Calculated properties

e + FeF → Fe+ + F- + e (ion-pair production, gas phase) | ωB97M-V//ωB97X-D3(BJ) (remark: not checked against measurements; a ground state's spin is unsure) | thermodynamic threshold energy at 0 K: 9.23 eV
the reaction NHN* → N2* + H* on Ni(111) | harmonic transition-state theory on optB88-vdW//rev-vdW-DF2 (remark: the same calculation in rev-vdW-DF2 missed its lab check on barriers) | log₁₀ of the forward rate constant k_f (s⁻¹) at 200 °C: 6.8 | log₁₀ of the forward rate constant k_f (s⁻¹) at 300 °C: 7.9 | log₁₀ of the forward rate constant k_f (s⁻¹) at 400 °C: 8.7 | common logarithm of the rate constant of the back reaction in s⁻¹ per site, at 300 °C and unit coverages: -3.2
the gas-phase dissociative ionization e⁻ + BCl2(SMe) → BCl2 + SMe⁺ + 2 e⁻ | ωB97M-V//ωB97X-D3(BJ) (remark: not checked against measurements) | thermodynamic threshold energy at 0 K: 13.69 eV
MnI(CO)₂(g) dissociating to MnI(CO)(g) and CO(g) | CCSD(T)//ωB97X-D3(BJ) (remark: not checked against measurements; spin-contaminated) | bond dissociation energy at 0 K: 0.69 eV
amorphous In-Zn oxide (In:Zn = 1:1), O atom (of a hydroxyl; neighbours In at 2.15 Å (which has 6 O), In at 2.18 Å (6 O), In at 2.54 Å (6 O); H at 0.993 Å; 0.99 Å from the defect) at interstitial H (charge +1; as a hydroxyl; nearest metals In at 2.6 Å, Zn at 2.6 Å, In at 2.7 Å, In at 2.9 Å and In at 3.0 Å) | r²SCAN ΔSCF (remark: a learned potential made the glass; includes a lasting rearrangement of the glass; without the cell's charged background, about 0.2 eV higher per unit of positive charge) | core-electron binding energy shift ΔCEBE of O 1s from the O mean in the defect-free film: 1.39 eV
[PtCl₂(OH)₃(H₂O)]⁻ anion in water, singlet with an octahedral ligand arrangement | ωB97M-V/SMD//B3LYP-D4 with no outer waters | E(HOMO): -9.631 eV | ε_LUMO (orbital may be diffuse): -0.039 eV | implicit solvation energy: -295.4 kJ/mol | total dipole moment (COM origin): 8.00 D
gaseous NiClBr⁺, quartet, cation of: bromochloronickel | B2GP-PLYP-D3(BJ)//ωB97X-D3(BJ) (remark: the doublet is spin-contaminated, so the true gap may differ much; a ground state's spin is unsure) | doublet–quartet electronic energy gap (E_D − E_Q): 0.09 eV
amorphous InGaZnO_x (In/Ga/Zn molar ratio 4/1/1), Ga atom (bonded to 5 O; 3.16 Å from the defect) at an O vacancy holding one H (charge +1; as H on metal; the missing O was bonded to 3 In and 1 Ga; nearest metals In at 2.2 Å, In at 2.3 Å, Zn at 2.8 Å, In at 2.8 Å and Ga at 3.3 Å) | r²SCAN (remark: such values missed their lab check; a learned potential made the glass; the sign means little, as η is near 1) | gallium-71 quadrupolar coupling C_Q: 6.4 MHz | electric field gradient asymmetry parameter: 0.92
gaseous BiBr⁻, doublet, anion of: bismuth monobromide | r²SCAN-D4//ωB97X-D3(BJ) | electronic energy difference E(quartet) − E(doublet): 0.04 eV
hydrogen-passivated silicon (001) 2×1 surface at +3.0% strain parallel to the surface, reaction Si3H8(g) + H* → SiH3* + Si2H6(g) (exchange with a surface group; the molecule's Si atom gives one of its own H atoms to the leaving group, and takes the surface's) at a surface Si atom, 2.51 nm² surface cell | r²SCAN+rVV10 | d(Si-Si) of the new bond, product: 2.34 Å | Si-H bond length of the newly formed bond in the product: 1.49 Å
surface reaction Ir(cyclo[CH₂CHCHCHCHCH])_ads → Ir_ads + cyclo[CH₂CHCHCHCHCH]_ads on Ir(211) | RPBE//rev-vdW-DF2 (remark: a lower path, on which other bonds change too, may exist) | activation energy from the adsorbed reactant: 1.07 eV
H interstitial near the amorphous HfO₂/amorphous In₃GaZn₂O₈ interface, 3.0 Å deep in the amorphous In₃GaZn₂O₈ measured from interface #1, number of bonds: 1 to O for charge +1 e, 1 to Ga and 1 to In for charge -1 e | HISS (remark: one site in one model; one charge is only metastable; the same calculation in HSE06 missed its lab check) | thermodynamic charge-state transition energy (+1/0) measured from the valence band top of amorphous In₃GaZn₂O₈: 5.81 eV
HCO on C/Rh(111) at an C precoverage of 4.0 atoms/nm², surface cell area 1.01 nm² | optB88-vdW//rev-vdW-DF2 (remark: the same calculation in rev-vdW-DF2 missed its lab check on clean surfaces; an adsorbed state may be short-lived) | change in adsorption energy relative to the clean surface (positive = weaker binding): 0.21 eV
the reaction PF2* → PF* + F* on Co/Si-terminated CoSi(100) | r²SCAN+rVV10//rev-vdW-DF2 (remark: not checked against measurements; the slab's lower magnetic state isn't used) | energy change of the surface reaction, each species adsorbed on its own: -0.29 eV
oxygen vacancy in amorphous indium–zinc oxide (In:Zn atomic ratio 2:1), mean for 3 oxygen sites, each surrounded by 4 In | HSE06 (remark: a learned potential made the glass; probably too shallow; leaves out levels buried in the valence band; some of its traps are shallow in r2SCAN, and may ionise in a larger cell) | ε_def − E_CBM (occupied Kohn-Sham level), q = 0: -0.87 eV
pristine C54 TiSi₂(001), surface Ti atom (bonded to 7 Si, and to O of the adsorbate; 0.1 Å above the adsorbate-free surface's top heavy atom) beside intact adsorbed AlMe2(OiPr), coverage 0.64 × 10¹⁴ cm⁻² | PBEsol ΔSCF on r²SCAN+rVV10 geometries (remark: its lab check passed, but had no case like this; the thin slab distorts; the surface is metastable, as it has a lower form; its calibration, in a metal, may not carry over; a bond of the surface opens) | Ti 2p3/2 XPS peak position on a Fermi-referenced binding-energy scale calibrated with one measured line: 454.12 eV
wurtzite InN (space group P6₃mc), vacancy on the N sublattice, defects of charge +3 at 1×10²⁰ cm⁻³, no scattering by free electrons or holes, mean over crystal directions | HSE06 (partly with r²SCAN force constants) + T-matrix and Boltzmann transport (remark: the same calculation in r2SCAN missed its lab check on dopants that give free carriers; the defect's scattering is probably a little low; a lower structure may have been missed; this charge state may not be the stable one) | lattice contribution to the thermal conductivity at 200 K: 58.2 W/(m·K) | lattice contribution to the thermal conductivity at 400 K: 36.1 W/(m·K) | lattice contribution to the thermal conductivity at 600 K: 26.9 W/(m·K)
reaction Ru(CH2CHCH2)2(cod)(g) + 28 H2O(g) → Ru(s) + 14 CO2(g) + 39 H2(g), cod: 1,5-cyclooctadiene | optB88-vdW//rev-vdW-DF2 (remark: this method missed its lab check, putting depositions too far uphill) | electronic energy of reaction: 11.71 eV | reaction free energy ΔG(T = 200 °C, p_i = 1 bar for each gas): -7.96 eV | reaction free energy ΔG(T = 300 °C, p_i = 1 bar for each gas): -10.61 eV | reaction free energy ΔG(T = 400 °C, p_i = 1 bar for each gas): -13.37 eV
AlN (space group P6₃mc), ordered alloy with B substituting for 1 of 2 Al atoms, wurtzite, charge-neutral AlBN₂ supercell, space group P3m1, B occupying entire (0001) planes, uniaxial tension along [0001], other stress components relaxed | r²SCAN (remark: not checked against measurements; earlier instabilities weren't tested) | tensile σ_ideal (first true-stress peak): 57.1 GPa | engineering tensile strain at peak stress: 15 % | relative change in theoretical tensile strength σ_th vs. the pure host: 33.6 %
tetragonal HfO₂:Ti (P42/nmc, Ti at 6.25% of cations), Hf₃₀Ti₂O₆₄ SQS supercell, one configuration, matched to the polar phase's (001) plane at -2% biaxial strain, own lowest-energy orientation | HSE06 on r²SCAN+rVV10 geometries (remark: not checked against measurements; the tetragonal cell is distorted, and is tetragonal only on average) | theoretical E_g (counting any defect levels): 5.2 eV
amorphous InGaZnO4 (cooled at 3 K/ps), O atom (neighbours Ga at 1.88 Å (which has 4 O), Ga at 1.89 Å (3 O), Ga at 1.92 Å (4 O); 3.01 Å from the defect) at an O vacancy (charge 0; the missing O was bonded to 1 In and 2 Ga; nearest metals Ga at 1.7 Å, In at 1.9 Å, Ga at 2.4 Å, In at 3.3 Å and Ga at 3.4 Å), 1 eV broadening, energy scale calibrated to ZnO's measured peak | r²SCAN with a full core hole (remark: such values missed their lab check; a learned potential made the glass) | oxygen K-edge photoabsorption onset (defined by σ reaching 0.25 Mb): 532.43 eV | centre of gravity of the oxygen K-edge X-ray absorption spectrum over 528–548 eV: 538.90 eV | 1st peak energy in O K-XANES (of 3 peaks): 535.8 eV | E_peak (O K-edge XAS, 2nd of 3 peaks): 537.5 eV | hν at O K-edge XAS peak 3 of 3: 538.9 eV
CdTe (space group F-43m), Be on Cd's site at the intrinsic stacking fault on (111), charge 0 | r²SCAN | net atomic charge of Be from Bader analysis, site nearest the fault plane: 1.56 e | d_NN(Be), site closest to fault plane: 2.522 Å | Q_Bader(Be), far from the fault: 1.56 e | shortest interatomic distance to Be at a site far from the fault: 2.52 Å | relaxation volume far from the fault: -30.4 Å³
decomposition of surface-bound MoO(C₆H₆) to surface-bound Mo(C₆H₆) and oxygen adatom on Mo(321) | harmonic transition-state theory on optB88-vdW//rev-vdW-DF2 (remark: the same calculation in rev-vdW-DF2 missed its lab check on barriers; only an estimate, as no saddle converged) | log₁₀ of the forward rate constant k_f (s⁻¹) at 200 °C: 5.5 | log₁₀ of the forward rate constant k_f (s⁻¹) at 300 °C: 6.8 | log₁₀ of the forward rate constant k_f (s⁻¹) at 400 °C: 7.7 | common logarithm of the rate constant of the back reaction in s⁻¹ per site, at 300 °C and unit coverages: 8.7
polar orthorhombic ZrO₂ (space group Pca2_1) with 6.25% of the cations replaced by Y and 6.25% by Ta, biaxially strained (-2%) (001) film, one Zr₂₈Y₂Ta₂O₆₄ special quasi-random supercell, monodomain state, direction 1 the long axis and direction 3 the polar axis, with P measured from fluorite | LDA (remark: not checked against measurements) | stress-form piezoelectric constant (e33): -1.22 C m⁻² | stress-form piezoelectric constant (e31): -0.62 C m⁻² | stress-form piezoelectric constant (e32): -1.78 C m⁻² | stress-form piezoelectric constant (e15): 0.02 C m⁻² | stress-form piezoelectric constant (e24): 0.96 C m⁻²